Calculated properties

formula  symmetry  system  functional  remark  result
α-cristobalite SiO2(101) with 4.9 single silanols per nm²  -  band of the bend of OH bonded to Si (mixed with the Si-O stretch of OH bonded to Si; one mode per cell) at the reacting site before the step O-Hf(OMe)3* + H2S → O-Hf(OMe)2(SH)* + MeOH (earlier: Hf(OMe)4 monomer binds at O-H and loses OMe as MeOH), 1.6 nm² cell  r2SCAN+rVV10  not checked against measurements  infrared band strength per cell for out-of-plane polarisation 51 km/mol
interstitial H near the pseudomorphic In$_{0.5}$Ga$_{0.5}$P/GaAs(001) interface  -  0.4 Å from interface 1 on the GaAs side, binds 1 P when charged +1 and 1 Ga when charged -1  r²SCAN  one site in one model; its depth differs with its charge; the same calculation in HSE06 missed its lab check  thermodynamic charge-state transition energy (+1/-1) from the valence band top of GaAs 0.62 eV
amorphous In-Ga-Zn oxide (In:Ga:Zn = 5:1:6)  -  O atom (bonded to 4 Zn; 3.15 Å from the defect) at an O vacancy with one H 2.7 Å away (charge -1; as H on metal; the missing O was bonded to 1 In, 1 Ga and 1 Zn; the metals nearest to the vacant site are Ga at 1.6 Å, Zn at 1.7 Å, In at 2.3 Å, Zn at 3.2 Å and Zn at 3.7 Å)  r²SCAN  not checked against measurements; a learned potential made the glass; it may ionize in a larger cell; metals trap two of the electrons, and in HSE06 such forms are almost never as stable as charge +1; without the cell's charged background, about 0.2 eV higher per unit of positive charge; with the core hole its sign may differ  O 1s binding energy shift in the initial-state approximation, relative to the O mean in the pristine film 0.27 eV; initial-state ΔBE(O 1s) vs. the same atom without the defect 0.04 eV
the reaction BH2F* → BH2* + F* on Rh(100)  -  -  RPBE//rev-vdW-DF2  not checked against measurements  ΔE$_{rxn}$ (species adsorbed separately) -0.81 eV
bare (111)-oriented aluminum surface  -  F atom (bonded to C; one of 6 alike) of intact adsorbed hexafluoroacetylacetone (enol), surface concentration Γ = 0.91 nm⁻²  r2SCAN ΔSCF on r2SCAN+rVV10 geometries  not checked against measurements  initial-state part of the F 1s shift (relative to F bonded to C in gaseous Hhfac, a mean over 6 such atoms, after adding the adsorbate-free surface's work function) -0.67 eV
Hf(CH$_2$)(CH$_3$)* decomposition to Hf(CH$_3$)* and CH$_2$* over the Si-terminated (210) facet of HfSi (lattice parameters ordered b < c < a)  -  -  r2SCAN+rVV10//rev-vdW-DF2  this method puts whole depositions too far uphill  ΔE$_{rxn}$ (species adsorbed separately) 0.51 eV
isolated Zn atom adsorbed at the B-type ledge of Cu(111) (triangular microfacet geometry)  -  -  transition-state theory on r2SCAN+rVV10  this method missed its lab check on barriers; only a scale, as the barrier is under 3 kT  single-path rate of terrace migration by hopping at 25 °C 2.3e+11 s⁻¹; single-path rate of terrace migration by hopping at 100 °C 3.4e+11 s⁻¹; single-path rate of terrace migration by hopping at 250 °C 5.3e+11 s⁻¹; single-path rate of terrace migration by hopping at 400 °C 6.7e+11 s⁻¹
shorted MIM capacitor with a wurtzite GaN(0001) dielectric and V(110) electrodes  -  8 cation planes thick, bcc V strained to fit the film, single domain, planes counted from the interface that the polarization points away from  r2SCAN+rVV10  not checked against measurements; an interface reacted  local density of states at the Fermi energy in cation plane 1 0.075 per eV per cation; local density of states at the Fermi energy in cation plane 2 0.0053 per eV per cation; local density of states at the Fermi energy in cation plane 3 0.00081 per eV per cation; local density of states at the Fermi energy in cation plane 4 0.00030 per eV per cation; local density of states at the Fermi energy in cation plane 5 0.00088 per eV per cation; local density of states at the Fermi energy in cation plane 6 0.0065 per eV per cation
metal-insulator-metal stack of monoclinic (010) HfO$_2$ with (001) TiN electrodes and an additional oxygen dose of 3.7 × 10¹⁴ atoms/cm²  -  O atom (bonded to 1 Ti at 1.87 Å and 2 Hf at 2.07 to 2.27 Å; 2.0 Å from the defect's centre; 2.1 Å into the monoclinic HfO2(010) from the electrode's outer plane) at a Ti vacancy (in the electrode's outer plane) in a stack  r²SCAN  one small model of the interface; includes a wider rearrangement of the stack; atoms move off their sites  O Bader charge (ground state) -1.32 e; number of electrons gained by the core-ionized atom in bands within ~1 eV of E$_F$ 0.00
diffusion of the pair of substitutional S and a vacancy on Si sites along the coincidence interface of tetragonal WSi2(110) with Ti-terminated TiN(111)  -  domain-matched at 4:9 surface unit cells, 0.2° twist, TiN carrying strains of 1.2% and 0.4%  RPBE  the same calculation in r2SCAN missed its lab check; an idealized interface  migration barrier along [-111] 3.21 eV; in-plane diffusion barrier normal to [-111] 3.21 eV; lowest-direction migration energy relative to bulk 2.04 eV; migration barrier in the easiest direction minus the bulk's, plus the segregation energy 0.20 eV
MoSi2  I4/mmm  cleavage through a sheet of Ta on Mo sites in the (001) plane, C11b structure, 2.44 Ta per nm² or 1 per 4 primitive cells of the plane, neutral cell, cut between atomic planes 1.33 Å apart, with Si outermost on both sides, with Ta on the relaxed surface after cleaving  r²SCAN  -  Bader charge on Ta 0.93 e; minimum Ta-Si distance 2.572 angstrom; z(Ta) − z(topmost host atom) -1.00 angstrom
TiSi2  Fddd  randomly placed Cl atoms on Si sites, 6.2 per 100 lattice sites, or 9% of the Si sites, atoms at rest, averaged over directions  LDA + Kubo-Greenwood on PBEsol geometries  -  residual (zero-temperature) resistivity 102 μΩ·cm; residual resistivity per unit defect concentration 16 μΩ cm per % of sites
amorphous GaZnO_x (Ga/Zn = 1/2)  -  O atom (bonded to 1 Ga and 3 Zn; 2.73 Å from the defect) at interstitial H (charge +1; as a hydroxyl; nearest metals Ga at 2.4 Å, Zn at 2.5 Å, Zn at 2.6 Å, Zn at 2.8 Å and Ga at 2.9 Å)  HSE06 on r2SCAN geometries  such values missed their lab check; a learned potential made the glass; includes a lasting rearrangement of the glass  C_Q(¹⁷O) -3.32 MHz
amorphous InZnO_x (In/Zn = 1/5)  -  Zn atom (bonded to 5 O; 2.81 Å from the defect) at interstitial H (charge +1; as a hydroxyl; nearest metals Zn at 2.3 Å, Zn at 2.4 Å, Zn at 2.5 Å, Zn at 2.5 Å and Zn at 2.8 Å)  r²SCAN  such values missed their lab check; a learned potential made the glass  ⁶⁷Zn quadrupolar coupling constant C_Q 16.4 MHz; EFG tensor asymmetry 0.30
4H-silicon carbide  P6$_3$mc  Sc$_\text{Si}$–F$_\text{i}$, 4H polytype, charge -2, Cs symmetry, local vibrational mode: the 3rd highest of 4, mostly of atoms other than the defect's F, in a phonon gap  r²SCAN  -  kinetic energy fraction of the mode localized on a C neighbor at 2.28 Å from the defect F 0.02
the aqueous half-reaction [TeOF3(OH)2]⁻ + 2 H⁺ + 2 e⁻ ⇌ [TeF3(OH)2]⁻ + H2O  -  -  PBE0-D3(BJ)/SMD//B3LYP-D4 with no outer waters  the same calculation in ωB97M-V/SMD missed its lab check; the method's mean absolute error on like measurements is 0.38 V  standard electrode potential vs SHE 1.18 V
copper at the Σ5 [001](310) symmetrical tilt grain boundary in fcc iridium  -  substituted for Ir, areal solute concentration 1.07 atoms/nm²  PBEsol + spin-orbit coupling + Landauer transport  the same calculation in r2SCAN missed its lab check on pure metals' clean boundaries; may not be converged  change in specific resistance relative to the clean grain boundary -0.017 fΩ m²; specific resistance 0.809 fΩ m²; mean reflection coefficient for electrons 61.2 %; G/A (Landauer) 0.7568 ×10¹⁵ S/m²
step MoF$_6$* + H* → MoF$_5$* + HF* on Si-terminated Mo$_3$Si(110) at a pre-existing H coverage of 14.8 per nm²  -  cell cross-section 1.35 nm^2  harmonic transition-state theory on RPBE//rev-vdW-DF2  the layer rearranges into a higher form than its reference, and a lower one may exist; may be too fast, as any rise to the separated fragments isn't counted  log10 of the forward rate constant in s⁻¹ at 200 °C, per site at unit coverages -8.5; log10 of the forward rate constant in s⁻¹ at 300 °C, per site at unit coverages -4.7; log10 of the forward rate constant in s⁻¹ at 400 °C, per site at unit coverages -2.1
o-hafnia  Pca2$_1$  C$_\text{O}$–C$_\text{O}$, C1-symmetric defect at the 4-fold O site, q = +2  r²SCAN  -  d(C–C) at the defect 1.254 angstrom; net spin magnetic moment 0 μB
amorphous InGaO_x (In/Ga = 1/2)  -  Ga atom (bonded to 4 O; 2.21 Å from the defect) at interstitial H (charge +1; as a hydroxyl; nearest metals Ga at 2.2 Å, Ga at 2.4 Å, Ga at 2.7 Å, Ga at 2.7 Å and Ga at 2.8 Å)  HSE06 on r2SCAN geometries  such values missed their lab check; a learned potential made the glass; includes a lasting rearrangement of the glass  ⁷¹Ga quadrupolar coupling constant C_Q -16.3 MHz
F-43m InP with [Al_In] = 1.2×10²¹ cm⁻³ (6.25% of In sites)  -  neutral dopants in a periodic supercell, lattice constants fixed at the undoped r2SCAN+rVV10 values, without SOC  HSE06 on r2SCAN geometries  not checked against measurements  ΔE$_V$ on doping (host-core aligned) -0.044 eV; spectral weight retained by the valence band edge 97 %; Al-projected weight of the valence-band edge 0.6 %; conduction-band shift ΔE$_c$ relative to the undoped crystal, aligned at the host cores 0.014 eV; spectral weight P$_{Km}$(k) of the conduction band edge state 100 %; Al character of the CBM 1.7 %
germanium-I  -  Y$_\text{Ge}$, at the measured lattice, charge 0, spin 1/2, about C3v symmetry, nucleus: Ge with 4 Ge at 2.43 to 2.61 Å and 1 Y at 2.92 Å, 5.68 Å from the atom with the most spin, mean of 3 alike  r2SCAN on HSE06 geometries  this charge is never the stable one; probably depends on the cell's size; sensitive to the k-mesh; the isotropic part lacks core polarization  isotropic ⁷³Ge hyperfine constant -6.67 MHz; anisotropic ⁷³Ge hyperfine coupling constant b (A∥ = a + 2b) -1.82 MHz
wurtzite aluminum nitride  P6$_3$mc  Mo$_\text{Al}$, charge 0, spin 1/2, about Cs symmetry, nucleus: Al with 4 N at 1.87 to 1.91 Å, 2.84 Å from the atom with the most spin, mean of 2 alike  PBEsol on HSE06 geometries  the ground state is unsure; the isotropic part lacks core polarization  ²⁷Al isotropic hyperfine coupling constant 24.2 MHz; ²⁷Al anisotropic hyperfine constant b (A∥ = a + 2b) 0.86 MHz
amorphous Al$_2$O$_3$ film on amorphous In$_3$GaZn$_2$O$_8$  -  added S atom (bonded to 4 Al at 2.33 to 2.45 Å; 0.4 Å into the amorphous Al2O3 from the interface) at an O vacancy with added S (charge 0; 0.4 Å into the amorphous Al2O3 from the interface) in a stack  HSE06 ΔSCF  atoms' shifts narrowly missed their lab check; one small model of the interface; includes a wider rearrangement of the stack  core-level S 2p3/2 binding energy (on a scale that puts the mean O 1s line of the amorphous Al2O3 at 531 eV, calibrated to one measured line of each element) 160.76 eV